According to LAK on r²SCAN geometries, an In atom (with a share of the trapped electrons; neighbours O at 2.15, 2.17, 2.35 and 2.47 Å; nearest metal Zn at 2.82 Å; 6.72 Å from the defect) at interstitial H (charge -1; as a hydroxyl; nearest metals Zn at 2.5 Å, In at 2.5 Å, Zn at 2.5 Å, In at 2.9 Å and Zn at 3.1 Å) in amorphous In-Zn mixed oxide with a molar In-to-Zn ratio of 2:1 (remark: such values missed their lab check, which had only other elements; a learned potential made the glass; it may ionize in a larger cell; metals trap two of the electrons, and in HSE06 such forms are almost never as stable as charge +1) has a C_Q(¹¹⁵In) of -318 MHz and a quadrupolar asymmetry parameter η<sub>Q</sub> of 0.56.
At the LAK on r²SCAN geometries level, an In atom (bonded to 6 O; to 5 O without the defect; 3.04 Å from the defect) at an O vacancy (charge +2; the missing O was bonded to 2 Ga and 1 Zn; nearest metals Zn at 2.0 Å, Ga at 2.3 Å, Ga at 2.6 Å, In at 3.0 Å and Ga at 3.7 Å) in amorphous multicomponent oxide with In, Ga and Zn cations in a mole ratio of 1:4:1 (remark: such values missed their lab check, which had only other elements; a learned potential made the glass; includes a lasting rearrangement of the glass) shows a C_Q(¹¹⁵In) of -344 MHz.
According to HSE06 on r²SCAN geometries, an In atom (bonded to 6 O; 2.94 Å from the defect) at interstitial H (charge +1; as a hydroxyl; nearest metals Ga at 2.3 Å, In at 2.6 Å, Ga at 2.7 Å, In at 2.9 Å and In at 2.9 Å) in amorphous In-Ga mixed oxide with a molar In-to-Ga ratio of 1:5 (remark: such values missed their lab check, which had only other elements; a learned potential made the glass) has a C_Q(¹¹⁵In) of 359 MHz.
According to LAK on r²SCAN geometries, an In atom (bonded to 6 O; 2.72 Å from the defect) at interstitial H (charge +1; as a hydroxyl; nearest metals In at 2.4 Å, In at 2.6 Å, In at 2.7 Å, In at 2.8 Å and In at 3.1 Å) in amorphous multicomponent oxide with In, Ga and Zn cations in a mole ratio of 10:1:1 (remark: such values missed their lab check, which had only other elements; a learned potential made the glass; the sign means little, as η is near 1) has a C_Q(¹¹⁵In) of -250 MHz.